Relaxed structures from a DFT study of a Si vacancy near the interface of pseudomorphic Ge on Si(001)

They can include metastable forms and reference structures, such as a clean host or a free molecule. Learned potentials proposed many of the starting structures, and made any amorphous part.

A periodic cell (Ge120Si119, charge -2), relaxed in r2SCAN:
239
Lattice="12.174 0 0 0 12.174 0 0 0 33.8162" pbc="T T T"
Ge 7.946 0.62 0.688
Ge 11.597 1.836 0.688
Ge 3.088 3.053 0.674
Ge 6.731 4.287 0.678
Ge 10.372 5.489 0.691
Ge 1.853 6.712 0.694
Ge 5.518 7.932 0.685
Ge 9.162 9.145 0.691
Ge 0.638 10.36 0.69
Ge 4.3 11.578 0.677
Ge 3.681 1.227 2.149
Ge 7.33 2.452 2.147
Ge 2.462 4.875 2.148
Ge 0.022 0.009 2.158
Ge 10.977 3.659 2.156
Ge 6.11 6.101 2.155
Ge 9.759 7.314 2.158
Ge 1.237 8.534 2.162
Ge 4.895 9.753 2.153
Ge 8.543 10.967 2.16
Ge 1.85 0.618 3.613
Ge 5.502 1.84 3.612
Ge 9.15 3.051 3.618
Ge 0.632 4.267 3.612
Ge 4.28 5.49 3.615
Ge 7.932 6.704 3.621
Ge 11.583 7.921 3.621
Ge 3.065 9.142 3.616
Ge 6.715 10.358 3.621
Ge 10.368 11.573 3.62
Ge 6.099 0.011 5.081
Ge 9.749 1.222 5.085
Ge 1.23 2.44 5.08
Ge 4.881 3.66 5.08
Ge 8.533 4.874 5.084
Ge 0.013 6.089 5.081
Ge 3.662 7.312 5.082
Ge 7.314 8.528 5.085
Ge 10.966 9.744 5.086
Ge 2.447 10.965 5.082
Ge 7.921 0.613 6.549
Ge 11.575 1.831 6.546
Ge 3.052 3.05 6.545
Ge 6.703 4.265 6.548
Ge 10.357 5.481 6.547
Ge 1.834 6.701 6.546
Ge 5.485 7.917 6.547
Ge 9.137 9.134 6.549
Ge 0.618 10.353 6.546
Ge 4.271 11.573 6.546
Ge 12.173 0.001 8.012
Ge 3.652 1.221 8.012
Ge 7.302 2.436 8.014
Ge 10.956 3.652 8.013
Ge 2.433 4.872 8.012
Ge 6.085 6.088 8.013
Ge 9.738 7.304 8.013
Ge 1.216 8.524 8.012
Ge 4.868 9.742 8.011
Ge 8.52 10.957 8.015
Ge 1.823 0.61 9.476
Ge 5.474 1.825 9.479
Ge 9.127 3.043 9.478
Ge 0.604 4.262 9.477
Ge 4.257 5.478 9.477
Ge 7.909 6.695 9.478
Ge 11.56 7.914 9.477
Ge 3.04 9.131 9.476
Ge 6.691 10.346 9.478
Ge 10.344 11.565 9.478
Ge 9.724 1.214 10.944
Ge 1.205 2.432 10.941
Ge 4.857 3.649 10.943
Ge 8.508 4.866 10.944
Ge 12.159 6.086 10.943
Ge 3.639 7.302 10.943
Ge 7.29 8.517 10.945
Ge 10.941 9.736 10.944
Ge 2.421 10.953 10.941
Ge 6.072 12.168 10.944
Ge 7.895 0.602 12.408
Ge 11.55 1.823 12.404
Ge 3.029 3.039 12.405
Ge 6.68 4.255 12.409
Ge 10.329 5.477 12.409
Ge 1.81 6.692 12.406
Ge 5.462 7.907 12.41
Ge 9.112 9.127 12.41
Ge 0.593 10.344 12.406
Ge 4.243 11.556 12.409
Ge 3.627 1.208 13.869
Ge 7.277 2.424 13.874
Ge 10.933 3.646 13.869
Ge 2.41 4.862 13.87
Ge 6.062 6.077 13.876
Ge 9.71 7.299 13.878
Ge 1.192 8.516 13.872
Ge 4.84 9.726 13.878
Ge 8.492 10.948 13.877
Ge 12.148 12.167 13.87
Ge 1.799 0.599 15.331
Ge 5.447 1.813 15.337
Ge 9.105 3.033 15.329
Ge 0.583 4.253 15.332
Ge 4.232 5.465 15.336
Ge 7.88 6.691 15.342
Ge 11.539 7.907 15.335
Ge 3.012 9.114 15.344
Ge 6.661 10.339 15.341
Ge 10.32 11.558 15.332
Ge 9.704 1.207 16.801
Ge 1.18 2.422 16.799
Ge 4.825 3.634 16.805
Ge 8.489 4.855 16.797
Ge 12.144 6.077 16.799
Ge 3.611 7.279 16.813
Ge 7.255 8.514 16.817
Ge 10.919 9.73 16.802
Ge 2.396 10.946 16.802
Ge 6.043 12.162 16.813
Si 7.875 0.598 18.208
Si 11.53 1.809 18.209
Si 2.996 3.021 18.22
Si 6.656 4.246 18.197
Si 10.317 5.464 18.2
Si 1.787 6.662 18.228
Si 5.42 7.909 18.23
Si 9.089 9.124 18.21
Si 0.571 10.338 18.21
Si 4.209 11.556 18.224
Si 3.582 1.198 19.594
Si 7.259 2.425 19.561
Si 10.921 3.638 19.562
Si 2.372 4.822 19.602
Si 6.043 6.065 19.559
Si 9.704 7.289 19.554
Si 1.184 8.507 19.561
Si 4.792 9.736 19.599
Si 8.481 10.949 19.574
Si 12.128 12.158 19.577
Si 5.428 1.814 20.921
Si 9.094 3.033 20.912
Si 4.218 5.453 20.928
Si 7.873 6.683 20.911
Si 11.534 7.896 20.908
Si 6.64 10.344 20.928
Si 10.306 11.551 20.944
Si 1.755 0.581 20.982
Si 0.548 4.18 20.989
Si 2.95 9.151 20.986
Si 9.693 1.225 22.288
Si 4.806 3.622 22.298
Si 8.487 4.86 22.273
Si 12.145 6.071 22.269
Si 3.62 7.294 22.275
Si 7.276 8.512 22.269
Si 10.946 9.709 22.283
Si 6.011 12.166 22.293
Si 1.07 2.326 22.415
Si 2.262 10.946 22.411
Si 7.869 0.58 23.616
Si 6.659 4.24 23.632
Si 10.322 5.483 23.628
Si 1.807 6.676 23.628
Si 5.456 7.914 23.624
Si 9.101 9.15 23.611
Si 2.97 2.986 23.659
Si 4.177 11.558 23.652
Si 11.412 1.622 23.857
Si 0.384 10.425 23.851
Si 7.266 2.409 24.985
Si 10.913 3.641 24.964
Si 2.411 4.85 24.987
Si 6.085 6.09 24.977
Si 9.757 7.333 24.97
Si 1.228 8.522 24.958
Si 4.936 9.768 24.985
Si 8.809 11.061 24.958
Si 3.477 1.151 25.051
Si 11.257 11.87 25.655
Si 1.532 0.504 26.348
Si 5.405 1.798 26.322
Si 9.113 3.044 26.349
Si 0.585 4.232 26.337
Si 4.256 5.477 26.329
Si 7.93 6.717 26.32
Si 11.602 7.924 26.342
Si 3.075 9.156 26.321
Si 6.865 10.415 26.256
Si 9.958 1.142 27.456
Si 11.104 9.944 27.451
Si 7.372 8.581 27.647
Si 6.165 0.008 27.654
Si 1.241 2.415 27.696
Si 4.886 3.652 27.683
Si 8.534 4.891 27.679
Si 0.02 6.082 27.679
Si 3.683 7.326 27.675
Si 2.473 10.986 27.691
Si 8.08 0.62 28.895
Si 9.271 9.24 28.891
Si 11.57 1.857 29.024
Si 3.066 3.054 29.037
Si 6.722 4.273 29.032
Si 10.37 5.496 29.037
Si 1.854 6.706 29.034
Si 5.536 7.944 29.009
Si 0.649 10.341 29.019
Si 4.33 11.574 29.014
Si 7.392 2.416 30.321
Si 9.794 7.386 30.318
Si 8.588 10.986 30.324
Si 0.036 0.015 30.363
Si 3.702 1.222 30.379
Si 10.982 3.671 30.399
Si 2.469 4.883 30.395
Si 6.124 6.113 30.379
Si 1.249 8.534 30.395
Si 4.913 9.753 30.385
Si 1.861 0.617 31.733
Si 5.55 1.83 31.707
Si 9.158 3.06 31.746
Si 4.299 5.501 31.747
Si 7.97 6.744 31.705
Si 11.594 7.928 31.744
Si 3.083 9.141 31.746
Si 6.76 10.369 31.712
Si 10.388 11.583 31.73
Si 0.638 4.278 31.753
Si 6.133 0.01 33.083
Si 9.771 1.229 33.097
Si 1.253 2.443 33.096
Si 4.923 3.658 33.077
Si 8.555 4.904 33.078
Si 0.025 6.103 33.106
Si 3.686 7.32 33.11
Si 7.345 8.546 33.087
Si 10.985 9.758 33.098
Si 2.467 10.969 33.098

A periodic cell (Ge120Si119, charge -1, net moment 1 μB), relaxed in r2SCAN:
239
Lattice="12.174 0 0 0 12.174 0 0 0 33.8162" pbc="T T T"
Ge 7.941 0.613 0.693
Ge 11.592 1.828 0.694
Ge 3.082 3.045 0.678
Ge 6.728 4.279 0.679
Ge 10.368 5.48 0.694
Ge 1.847 6.7 0.693
Ge 5.51 7.923 0.686
Ge 9.156 9.137 0.694
Ge 0.632 10.352 0.695
Ge 4.294 11.571 0.682
Ge 0.018 0.002 2.163
Ge 3.677 1.22 2.153
Ge 7.326 2.446 2.15
Ge 10.973 3.653 2.16
Ge 2.458 4.868 2.151
Ge 6.106 6.094 2.156
Ge 9.755 7.307 2.16
Ge 1.232 8.524 2.162
Ge 4.89 9.745 2.155
Ge 8.539 10.96 2.163
Ge 1.846 0.612 3.617
Ge 5.498 1.835 3.615
Ge 9.146 3.046 3.622
Ge 0.628 4.262 3.616
Ge 4.277 5.484 3.617
Ge 7.928 6.699 3.623
Ge 11.579 7.915 3.623
Ge 3.06 9.135 3.618
Ge 6.71 10.352 3.622
Ge 10.363 11.568 3.624
Ge 6.096 0.005 5.083
Ge 9.746 1.218 5.087
Ge 1.227 2.435 5.084
Ge 4.878 3.655 5.083
Ge 8.53 4.87 5.087
Ge 0.01 6.085 5.084
Ge 3.66 7.307 5.084
Ge 7.311 8.523 5.087
Ge 10.963 9.739 5.088
Ge 2.444 10.958 5.084
Ge 11.572 1.827 6.548
Ge 3.05 3.046 6.548
Ge 6.701 4.262 6.55
Ge 10.355 5.478 6.549
Ge 1.831 6.698 6.548
Ge 5.483 7.914 6.549
Ge 0.615 10.35 6.548
Ge 4.267 11.569 6.547
Ge 7.918 0.61 6.551
Ge 9.134 9.131 6.551
Ge 12.171 -0.001 8.014
Ge 3.65 1.218 8.013
Ge 7.301 2.434 8.016
Ge 10.954 3.65 8.015
Ge 2.432 4.87 8.014
Ge 6.084 6.086 8.014
Ge 9.736 7.302 8.014
Ge 1.214 8.521 8.014
Ge 4.867 9.74 8.013
Ge 8.518 10.955 8.016
Ge 1.822 0.609 9.477
Ge 5.473 1.824 9.48
Ge 9.125 3.043 9.479
Ge 0.603 4.262 9.478
Ge 4.256 5.478 9.478
Ge 7.908 6.694 9.479
Ge 11.559 7.914 9.478
Ge 3.039 9.131 9.477
Ge 6.69 10.346 9.48
Ge 10.342 11.565 9.479
Ge 9.725 1.214 10.944
Ge 1.205 2.433 10.942
Ge 4.857 3.65 10.943
Ge 8.508 4.866 10.945
Ge 12.159 6.086 10.944
Ge 3.639 7.302 10.943
Ge 7.29 8.518 10.945
Ge 10.942 9.737 10.944
Ge 2.422 10.954 10.942
Ge 6.072 12.169 10.946
Ge 7.896 0.606 12.409
Ge 11.55 1.825 12.405
Ge 3.029 3.041 12.406
Ge 6.68 4.257 12.409
Ge 10.33 5.479 12.409
Ge 1.81 6.694 12.406
Ge 5.462 7.909 12.41
Ge 9.113 9.129 12.409
Ge 0.593 10.346 12.405
Ge 4.244 11.559 12.41
Ge 3.63 1.212 13.87
Ge 7.279 2.429 13.875
Ge 10.935 3.649 13.87
Ge 2.411 4.865 13.87
Ge 6.063 6.08 13.876
Ge 9.711 7.302 13.877
Ge 1.193 8.518 13.871
Ge 4.841 9.729 13.878
Ge 8.493 10.952 13.876
Ge 12.15 12.17 13.869
Ge 1.801 0.604 15.33
Ge 5.45 1.819 15.338
Ge 9.107 3.04 15.331
Ge 0.585 4.257 15.332
Ge 4.233 5.47 15.336
Ge 7.881 6.696 15.342
Ge 11.54 7.912 15.333
Ge 3.013 9.118 15.342
Ge 6.663 10.344 15.339
Ge 10.321 11.563 15.33
Ge 9.707 1.212 16.798
Ge 1.183 2.427 16.798
Ge 4.829 3.642 16.806
Ge 8.493 4.864 16.8
Ge 12.145 6.084 16.799
Ge 3.612 7.285 16.813
Ge 7.257 8.519 16.814
Ge 10.922 9.736 16.799
Ge 2.399 10.951 16.8
Ge 6.046 12.167 16.811
Si 7.879 0.604 18.205
Si 11.533 1.816 18.206
Si 3 3.027 18.218
Si 6.661 4.256 18.2
Si 10.322 5.475 18.204
Si 1.787 6.668 18.229
Si 5.423 7.915 18.228
Si 9.093 9.13 18.207
Si 0.573 10.344 18.207
Si 4.213 11.562 18.221
Si 3.587 1.203 19.591
Si 7.263 2.431 19.558
Si 10.924 3.646 19.56
Si 2.374 4.829 19.6
Si 6.048 6.078 19.562
Si 9.709 7.303 19.559
Si 1.186 8.516 19.561
Si 4.798 9.743 19.597
Si 8.486 10.956 19.568
Si 12.132 12.165 19.573
Si 5.433 1.82 20.919
Si 9.095 3.043 20.909
Si 4.22 5.461 20.925
Si 7.88 6.696 20.916
Si 11.542 7.909 20.917
Si 6.65 10.349 20.925
Si 10.309 11.563 20.94
Si 1.758 0.59 20.976
Si 0.549 4.187 20.987
Si 2.958 9.151 20.981
Si 9.697 1.236 22.283
Si 4.807 3.63 22.291
Si 8.487 4.868 22.27
Si 12.147 6.077 22.27
Si 3.626 7.3 22.276
Si 7.283 8.527 22.277
Si 10.946 9.733 22.292
Si 6.02 12.169 22.285
Si 1.073 2.332 22.412
Si 2.284 10.958 22.399
Si 7.873 0.6 23.612
Si 6.656 4.25 23.625
Si 10.321 5.487 23.623
Si 1.811 6.678 23.625
Si 5.462 7.917 23.626
Si 9.118 9.155 23.627
Si 4.194 11.559 23.648
Si 2.97 2.995 23.651
Si 0.425 10.412 23.843
Si 11.413 1.628 23.854
Si 3.491 1.157 25.031
Si 7.254 2.421 24.979
Si 10.911 3.647 24.959
Si 2.412 4.854 24.988
Si 6.083 6.091 24.979
Si 9.76 7.329 24.978
Si 1.236 8.516 24.975
Si 4.935 9.767 24.984
Si 8.765 11.069 24.963
Si 11.258 11.87 25.654
Si 1.574 0.494 26.346
Si 5.405 1.797 26.325
Si 9.104 3.048 26.334
Si 0.58 4.235 26.331
Si 4.256 5.473 26.33
Si 7.928 6.71 26.321
Si 11.603 7.917 26.349
Si 3.086 9.143 26.33
Si 6.849 10.407 26.278
Si 9.915 1.153 27.466
Si 11.101 9.936 27.456
Si 6.146 0.005 27.661
Si 1.222 2.409 27.682
Si 4.877 3.647 27.683
Si 8.529 4.886 27.684
Si 0.019 6.077 27.686
Si 3.684 7.314 27.684
Si 7.369 8.569 27.658
Si 2.467 10.964 27.697
Si 8.055 0.606 28.91
Si 9.266 9.232 28.897
Si 11.568 1.832 29.017
Si 3.057 3.037 29.032
Si 6.714 4.264 29.033
Si 10.366 5.487 29.039
Si 1.853 6.696 29.039
Si 5.533 7.935 29.018
Si 0.643 10.329 29.026
Si 4.32 11.569 29.024
Si 7.382 2.413 30.328
Si 9.791 7.377 30.323
Si 8.582 10.974 30.333
Si 0.031 0.001 30.369
Si 3.69 1.215 30.384
Si 10.972 3.655 30.392
Si 2.459 4.868 30.393
Si 6.12 6.103 30.384
Si 1.245 8.521 30.4
Si 4.906 9.744 30.39
Si 1.854 0.609 31.741
Si 5.542 1.821 31.712
Si 9.154 3.048 31.748
Si 4.292 5.486 31.747
Si 7.966 6.735 31.709
Si 11.59 7.918 31.749
Si 6.753 10.361 31.718
Si 10.382 11.573 31.737
Si 0.631 4.261 31.75
Si 3.077 9.133 31.751
Si 6.127 0.002 33.088
Si 9.767 1.22 33.102
Si 1.247 2.434 33.102
Si 4.917 3.649 33.081
Si 8.552 4.896 33.081
Si 0.018 6.089 33.105
Si 3.679 7.308 33.109
Si 7.339 8.537 33.091
Si 10.981 9.748 33.103
Si 2.461 10.96 33.104

A periodic cell (Ge120Si119, charge -1, net moment 1 μB), relaxed in r2SCAN:
239
Lattice="12.174 0 0 0 12.174 0 0 0 33.8162" pbc="T T T"
Ge 7.903 0.632 0.691
Ge 11.554 1.851 0.695
Ge 3.03 3.067 0.697
Ge 6.688 4.292 0.682
Ge 10.336 5.51 0.686
Ge 1.81 6.723 0.69
Ge 5.461 7.937 0.687
Ge 9.111 9.159 0.683
Ge 0.596 10.371 0.696
Ge 4.248 11.587 0.693
Ge 12.164 0.024 2.163
Ge 3.642 1.238 2.162
Ge 7.296 2.462 2.153
Ge 10.945 3.68 2.156
Ge 2.421 4.895 2.159
Ge 6.073 6.11 2.156
Ge 9.723 7.332 2.154
Ge 1.205 8.544 2.163
Ge 4.858 9.76 2.16
Ge 8.512 10.98 2.16
Ge 1.819 0.623 3.624
Ge 5.473 1.843 3.618
Ge 9.123 3.061 3.619
Ge 0.599 4.278 3.621
Ge 4.252 5.493 3.62
Ge 7.903 6.712 3.618
Ge 11.553 7.93 3.62
Ge 3.036 9.145 3.623
Ge 6.688 10.363 3.621
Ge 10.34 11.58 3.623
Ge 6.082 0.015 5.084
Ge 9.733 1.232 5.085
Ge 1.211 2.449 5.086
Ge 4.863 3.665 5.085
Ge 8.514 4.884 5.084
Ge 12.165 6.102 5.086
Ge 3.647 7.317 5.087
Ge 7.298 8.535 5.086
Ge 10.95 9.753 5.088
Ge 2.429 10.97 5.088
Ge 7.91 0.615 6.549
Ge 11.562 1.832 6.549
Ge 3.04 3.049 6.55
Ge 6.691 4.266 6.549
Ge 10.343 5.484 6.549
Ge 1.822 6.701 6.549
Ge 4.26 11.572 6.55
Ge 5.476 7.919 6.55
Ge 9.127 9.136 6.551
Ge 0.607 10.353 6.551
Ge 12.172 0.004 8.015
Ge 3.65 1.221 8.016
Ge 7.301 2.438 8.015
Ge 10.954 3.657 8.014
Ge 2.433 4.874 8.014
Ge 6.086 6.091 8.015
Ge 9.739 7.308 8.016
Ge 1.218 8.525 8.015
Ge 4.869 9.743 8.015
Ge 8.52 10.96 8.015
Ge 1.828 0.603 9.48
Ge 5.479 1.821 9.481
Ge 9.131 3.04 9.477
Ge 0.61 4.256 9.477
Ge 4.263 5.474 9.479
Ge 7.915 6.692 9.478
Ge 11.57 7.907 9.479
Ge 3.047 9.125 9.481
Ge 6.698 10.344 9.48
Ge 10.35 11.56 9.479
Ge 9.741 1.212 10.942
Ge 1.22 2.429 10.943
Ge 4.872 3.647 10.945
Ge 8.526 4.865 10.942
Ge 0.008 6.08 10.945
Ge 3.658 7.298 10.947
Ge 7.309 8.516 10.945
Ge 10.962 9.731 10.944
Ge 2.438 10.948 10.946
Ge 6.087 12.166 10.947
Ge 7.918 0.597 12.405
Ge 11.571 1.812 12.404
Ge 3.049 3.029 12.407
Ge 6.703 4.249 12.406
Ge 10.356 5.465 12.404
Ge 1.838 6.678 12.412
Ge 5.488 7.899 12.412
Ge 9.14 9.114 12.408
Ge 0.616 10.329 12.411
Ge 4.265 11.547 12.414
Ge 3.658 1.202 13.873
Ge 7.313 2.423 13.871
Ge 10.966 3.638 13.868
Ge 2.451 4.85 13.88
Ge 6.101 6.072 13.877
Ge 9.751 7.286 13.874
Ge 1.225 8.499 13.878
Ge 4.872 9.717 13.882
Ge 8.531 10.942 13.866
Ge 0.007 12.158 13.869
Ge 1.834 0.583 15.332
Ge 5.488 1.809 15.331
Ge 9.144 3.022 15.33
Ge 0.619 4.236 15.332
Ge 4.284 5.451 15.344
Ge 7.933 6.667 15.34
Ge 11.577 7.882 15.342
Ge 3.05 9.091 15.349
Ge 6.711 10.328 15.328
Ge 10.358 11.544 15.33
Ge 9.757 1.197 16.797
Ge 1.227 2.41 16.799
Ge 4.902 3.627 16.818
Ge 8.547 4.84 16.812
Ge 0.009 6.05 16.814
Ge 3.653 7.256 16.824
Ge 7.319 8.501 16.794
Ge 10.968 9.716 16.797
Ge 2.441 10.928 16.8
Ge 6.103 12.156 16.789
Si 7.93 0.587 18.199
Si 11.581 1.794 18.213
Si 3.057 3.022 18.2
Si 6.741 4.216 18.236
Si 10.37 5.426 18.235
Si 1.826 6.626 18.243
Si 5.497 7.882 18.2
Si 9.146 9.104 18.205
Si 0.617 10.318 18.21
Si 4.279 11.542 18.191
Si 3.673 1.199 19.537
Si 4.883 9.714 19.546
Si 7.376 2.388 19.611
Si 10.984 3.596 19.611
Si 2.411 4.784 19.624
Si 6.107 6.057 19.561
Si 9.754 7.274 19.561
Si 1.222 8.481 19.562
Si 8.537 10.94 19.552
Si 0.02 12.147 19.573
Si 1.861 0.606 20.911
Si 5.495 1.811 20.901
Si 4.268 5.456 20.909
Si 7.937 6.652 20.927
Si 11.578 7.858 20.932
Si 3.055 9.108 20.904
Si 6.709 10.326 20.906
Si 10.357 11.54 20.931
Si 9.226 2.929 21.033
Si 0.611 4.096 21.051
Si 2.434 10.943 22.241
Si 4.885 3.642 22.259
Si 8.563 4.816 22.287
Si 0.007 6.017 22.289
Si 3.654 7.291 22.262
Si 7.323 8.499 22.267
Si 10.984 9.718 22.265
Si 6.089 12.161 22.254
Si 9.903 1.102 22.471
Si 1.143 2.207 22.488
Si 7.916 0.578 23.612
Si 3.042 3.059 23.595
Si 6.707 4.247 23.62
Si 1.8 6.766 23.619
Si 5.478 7.919 23.614
Si 9.152 9.103 23.622
Si 0.541 10.617 23.598
Si 4.249 11.587 23.605
Si 10.399 5.325 23.67
Si 11.883 0.896 24.305
Si 1.163 8.682 24.912
Si 3.647 1.256 24.968
Si 7.313 2.421 24.975
Si 11.02 3.388 24.982
Si 2.409 4.904 24.957
Si 6.084 6.088 24.966
Si 9.762 7.242 24.961
Si 4.856 9.761 24.959
Si 8.522 10.948 24.985
Si 1.66 0.733 26.111
Si 10.419 11.793 26.099
Si 5.473 1.846 26.326
Si 9.128 3.065 26.338
Si 0.578 4.287 26.314
Si 4.239 5.508 26.313
Si 7.908 6.716 26.318
Si 11.555 7.988 26.292
Si 3 9.191 26.293
Si 6.679 10.365 26.321
Si 10.951 9.906 27.535
Si 2.336 11.077 27.548
Si 12.158 6.148 27.648
Si 6.068 0.022 27.679
Si 9.702 1.228 27.668
Si 1.206 2.469 27.651
Si 4.853 3.681 27.674
Si 8.507 4.899 27.677
Si 3.625 7.354 27.653
Si 7.294 8.55 27.671
Si 7.89 0.634 29.041
Si 11.543 1.861 29.007
Si 3.026 3.069 29.027
Si 6.678 4.293 29.034
Si 10.34 5.526 29.017
Si 1.809 6.733 29.018
Si 5.456 7.95 29.019
Si 9.15 9.222 28.958
Si 0.579 10.41 28.97
Si 4.186 11.619 28.967
Si 9.735 7.379 30.344
Si 4.822 9.791 30.349
Si 12.155 0.039 30.371
Si 3.632 1.246 30.384
Si 7.284 2.466 30.393
Si 10.945 3.689 30.375
Si 2.416 4.904 30.379
Si 6.064 6.126 30.385
Si 1.193 8.58 30.35
Si 8.505 10.986 30.385
Si 1.805 0.637 31.744
Si 9.12 3.08 31.742
Si 0.593 4.293 31.745
Si 4.242 5.508 31.748
Si 7.907 6.75 31.72
Si 11.553 7.958 31.729
Si 3.016 9.168 31.73
Si 6.661 10.381 31.725
Si 10.335 11.599 31.743
Si 5.459 1.853 31.751
Si 6.073 0.026 33.103
Si 9.727 1.25 33.102
Si 1.203 2.465 33.103
Si 4.851 3.68 33.105
Si 8.511 4.915 33.086
Si 12.159 6.126 33.092
Si 3.629 7.34 33.095
Si 7.278 8.558 33.09
Si 10.943 9.773 33.101
Si 2.418 10.986 33.102
